* PbVO(P2O7) [P212121]: r2SCAN+U B0 76 GPa